CuGaCl4 (P-42c, tetragonal) by the Bethe-Salpeter equation (on r²SCAN's bands) => BSE-calculated electron–hole binding energy of the lowest-lying spin-singlet exciton 0.755 eV, energy separation from S_1 to the first bright excitonic state 0.000 meV, total oscillator strength density of the lowest-lying bright exciton 0.31 per nm³, f_osc (first bright exciton, optimal polarization) 0.9 per nm³, singlet–triplet energy gap ΔE_ST 101.6 meV
Cs2HF (P4/mmm, tetragonal) by the Bethe-Salpeter equation (on r²SCAN's bands) => BSE-calculated electron–hole binding energy of the lowest-lying spin-singlet exciton 0.585 eV, energy separation from S_1 to the first bright excitonic state 0.000 meV, total oscillator strength density of the lowest-lying bright exciton 0.73 per nm³, f_osc (first bright exciton, optimal polarization) 2.2 per nm³, singlet–triplet energy gap ΔE_ST 581.3 meV
CuNH2 (Cmcm, orthorhombic) by the Bethe-Salpeter equation (on r²SCAN's bands) => BSE-calculated electron–hole binding energy of the lowest-lying spin-singlet exciton 0.719 eV, energy separation from S_1 to the first bright excitonic state 48 meV, energy difference ΔE between the first non-dark singlet state and the lowest singlet state 48 meV, total oscillator strength density of the lowest-lying bright exciton 2.88 per nm³, f_osc (first bright exciton, optimal polarization) 8.6 per nm³, singlet–triplet energy gap ΔE_ST 254.0 meV
Rb2CuRhF6 (Fm-3m, cubic) by the Bethe-Salpeter equation (on r²SCAN's bands) => BSE-calculated electron–hole binding energy of the lowest-lying spin-singlet exciton 0.234 eV, energy separation from S_1 to the first bright excitonic state 51 meV, total oscillator strength density of the lowest-lying bright exciton 6.75 per nm³, singlet–triplet energy gap ΔE_ST 142.4 meV
Si3H6S (P1, triclinic) by the Bethe-Salpeter equation (on r²SCAN's bands) => BSE-calculated electron–hole binding energy of the lowest-lying spin-singlet exciton 0.877 eV, energy separation from S_1 to the first bright excitonic state 0.000 meV, total oscillator strength density of the lowest-lying bright exciton 2.29 per nm³, f_osc (first bright exciton, optimal polarization) 6.9 per nm³, singlet–triplet energy gap ΔE_ST 150.9 meV
pseudowollastonite-type BaGeO3 (C2/c), gap: G0W0 by the Bethe-Salpeter equation (on r²SCAN's bands) => BSE-calculated electron–hole binding energy of the lowest-lying spin-singlet exciton 0.860 eV, energy separation from S_1 to the first bright excitonic state 212 meV, energy difference ΔE between the first non-dark singlet state and the lowest singlet state 0.000 meV, total oscillator strength density of the lowest-lying bright exciton 0.92 per nm³, f_osc (first bright exciton, optimal polarization) 2.8 per nm³, singlet–triplet energy gap ΔE_ST 228.5 meV
Sn2OF2 (C2/m, monoclinic), gap: HSE06 by the Bethe-Salpeter equation (on r²SCAN's bands) => BSE-calculated electron–hole binding energy of the lowest-lying spin-singlet exciton 0.431 eV, energy separation from S_1 to the first bright excitonic state 31 meV, energy difference ΔE between the first non-dark singlet state and the lowest singlet state 31 meV, total oscillator strength density of the lowest-lying bright exciton 2.43 per nm³, f_osc (first bright exciton, optimal polarization) 7.3 per nm³, singlet–triplet energy gap ΔE_ST 579.8 meV
AgScF6 (P21/c) by the Bethe-Salpeter equation (on r²SCAN's bands) => BSE-calculated electron–hole binding energy of the lowest-lying spin-singlet exciton 1.463 eV, energy separation from S_1 to the first bright excitonic state 530 meV, total oscillator strength density of the lowest-lying bright exciton 0.97 per nm³, f_osc (first bright exciton, optimal polarization) 2.9 per nm³, singlet–triplet energy gap ΔE_ST 496.1 meV